Computed values

crystal; space group; method; remark; mixing enthalpy with respect to P2/m La4N3F3 and P2/m La4N3H3 [meV per atom]
F1 H2 La4 N3; P2/m, no. 10; PBEsol; doubtful: the cell and its end members may not have kept one structure; 0.629